Simulation summary

[r²SCAN on HSE06 geometries] monoclinic HfO2, oxygen vacancy defect, charge -2, spin 1, on the O site with 4 Hf at a mean 2.20 Å, about C1 symmetry, nucleus: O with 4 Hf at 2.11 to 2.25 Å, 4.53 Å from the atom with the most spin (remark: the ground state is unsure): ¹⁷O quadrupolar coupling constant C_Q = 0.46 MHz, Voronoi atomic spin population ρ = 0.043 electrons
[r²SCAN on HSE06 geometries] monoclinic Ga2O3, carbon substitutional on oxygen, charge +1, spin 1/2, on the O site with 3 Ga at a mean 1.87 Å, about Cs symmetry, nucleus: O with 3 Ga at 1.84 to 1.96 Å, 3.2 Å from the atom with the most spin, mean of 2 alike (remark: this charge is never the stable one): ¹⁷O quadrupolar coupling constant C_Q = 5.17 MHz, Voronoi atomic spin population ρ = 0.027 electrons
[r²SCAN on HSE06 geometries] cubic diamond (C), substitutional oxygen, charge -1, spin 1/2, about Cs symmetry, nucleus: O with 2 C at 1.39 Å, part of the defect, 2.03 Å from the atom with the most spin: ¹⁷O quadrupolar coupling constant C_Q = -12.4 MHz, Voronoi atomic spin population ρ = 0.094 electrons
[r²SCAN on HSE06 geometries] α-Al2O3, defect pair of a nitrogen substitutional on oxygen and a carbon substitutional on oxygen, charge +1, spin 1, about C1 symmetry, nucleus: O with 4 Al at 1.84 to 2.00 Å, 2.74 Å from the atom with the most spin (remark: the ground state is unsure): ¹⁷O quadrupolar coupling constant C_Q = 2.28 MHz, Voronoi atomic spin population ρ = 0.036 electrons
[r²SCAN on HSE06 geometries] monoclinic ZrO2 (space group No. 14), copper substitutional on zirconium, charge +1, spin 1, about C1 symmetry, nucleus: O with 1 Cu at 1.84 Å and 2 Zr at 2.36 to 2.44 Å, with the most spin (remark: a lower, rearranged state exists): ¹⁷O quadrupolar coupling constant C_Q = -9.91 MHz, Voronoi atomic spin population ρ = 0.791 electrons
[r²SCAN on HSE06 geometries] HfZrO4 (space group Pc), Fe on Hf's site, polar orthorhombic phase, Hf and Zr in alternate (001) planes, charge -1, spin 5/2, about C1 symmetry, nucleus: O with 1 Fe at 1.97 Å, 1 Hf at 2.14 Å and 1 Zr at 2.14 Å, 1.97 Å from the atom with the most spin: ¹⁷O quadrupolar coupling constant C_Q = 2.03 MHz, Voronoi atomic spin population ρ = 0.164 electrons
[r²SCAN on HSE06 geometries] α-quartz SiO2, defect pair of a phosphorus substitutional on silicon and a nitrogen substitutional on oxygen, charge +1, spin 1/2, about C1 symmetry, nucleus: O with 2 Si at 1.60 to 1.62 Å, 2.69 Å from the atom with the most spin: ¹⁷O quadrupolar coupling constant C_Q = -5.05 MHz, Voronoi atomic spin population ρ = 0.046 electrons
[r²SCAN on HSE06 geometries] 4H-SiC, defect pair of a silicon vacancy defect and an oxygen substitutional on carbon, 4H polytype, charge +1, spin 3/2, on the hexagonal site of C and the quasi-cubic site of Si, about Cs symmetry, nucleus: O with 3 Si at 1.84 Å, part of the defect, 3.52 Å from the atom with the most spin (remark: a state with opposed spins is lower; not HSE06's ground state): ¹⁷O quadrupolar coupling constant C_Q = 6.25 MHz, Voronoi atomic spin population ρ = 0.021 electrons
[r²SCAN on HSE06 geometries] c-In2O3, defect pair of an interstitial hydrogen atom and a zinc substitutional on indium, charge +1, spin 1/2, on the In site with 6 O at a mean 2.19 Å, about C1 symmetry, nucleus: O with 3 In at 2.16 to 2.27 Å, with the most spin: ¹⁷O quadrupolar coupling constant C_Q = -10.3 MHz, Voronoi atomic spin population ρ = 0.686 electrons
[r²SCAN on HSE06 geometries] zincite (ZnO), defect pair of a zinc vacancy defect and a magnesium substitutional on zinc, charge -1, spin 1/2, about Cs symmetry, nucleus: O with 3 Zn at 2.00 to 2.01 Å, with the most spin: ¹⁷O quadrupolar coupling constant C_Q = -5.85 MHz, Voronoi atomic spin population ρ = 0.523 electrons
[r²SCAN on HSE06 geometries] Si-I, defect pair of an interstitial oxygen atom and substitutional sulfur, charge +1, spin 1/2, about C1 symmetry, nucleus: O with 2 Si at 1.60 to 1.64 Å, part of the defect, 3.88 Å from the atom with the most spin: ¹⁷O quadrupolar coupling constant C_Q = -4.92 MHz, Voronoi atomic spin population ρ = 0.004 electrons
[r²SCAN on HSE06 geometries] periclase (MgO), interstitial hydrogen atom, charge 0, spin 1/2, about Td symmetry, nucleus: O with 1 H at 1.93 Å and 6 Mg at 2.06 to 2.19 Å, 1.93 Å from the atom with the most spin, mean of 4 alike (remark: this charge is never the stable one): ¹⁷O quadrupolar coupling constant C_Q = -0.40 MHz, Voronoi atomic spin population ρ = 0.114 electrons
[r²SCAN on HSE06 geometries] Si2N2O (space group No. 36), silicon vacancy defect, charge -1, spin 1/2, about C1 symmetry, nucleus: O with 2 Si at 1.63 Å, 2.59 Å from the atom with the most spin (remark: this charge is never the stable one): ¹⁷O quadrupolar coupling constant C_Q = -4.96 MHz, Voronoi atomic spin population ρ = 0.051 electrons
[r²SCAN on HSE06 geometries] InGaZnO4 (space group No. 10), chromium substitutional on gallium, Ga and Zn ordered in rows, charge +1, spin 1, about Cs symmetry, nucleus: O with 1 Cr at 1.90 Å and 3 In at 2.23 to 2.27 Å, 1.9 Å from the atom with the most spin: ¹⁷O quadrupolar coupling constant C_Q = -1.81 MHz, Voronoi atomic spin population ρ = 0.033 electrons
[DD-PBE0 on HSE06 geometries] cubic Y2O3 (space group No. 206), interstitial oxygen, charge +1, spin 1/2, about C1 symmetry, nucleus: O with 1 O at 1.32 Å and 3 Y at 2.31 to 2.60 Å, 1.32 Å from the atom with the most spin (remark: the sign means little, as η is near 1): ¹⁷O quadrupolar coupling constant C_Q = -14.9 MHz
[r²SCAN on HSE06 geometries] ZrSiO4 (space group I41/amd), vacancy of Zr, charge +1, spin 1/2, about C1 symmetry, nucleus: O with 1 Si at 1.63 Å and 2 Zr at 2.11 to 2.32 Å, 2.77 Å from the atom with the most spin (remark: the state is in doubt; the sign means little, as η is near 1): ¹⁷O quadrupolar coupling constant C_Q = 2.60 MHz
[PBEsol on HSE06 geometries] zircon-type HfSiO4, silicon vacancy defect, charge -1, spin 1/2, about C1 symmetry, nucleus: O with 2 Hf at 1.95 to 1.96 Å, 2.49 Å from the atom with the most spin (remark: the sign means little, as η is near 1): ¹⁷O quadrupolar coupling constant C_Q = -0.52 MHz
[r²SCAN on HSE06 geometries] rutile TiO2 (space group P42/mnm), Al on Ti's site next to a vacancy of O, charge +2, spin 1/2, about C1 symmetry, nucleus: O with 2 Ti at 1.86 to 2.12 Å and 1 Al at 1.89 Å, 2.58 Å from the atom with the most spin (remark: the sign means little, as η is near 1): ¹⁷O quadrupolar coupling constant C_Q = -1.77 MHz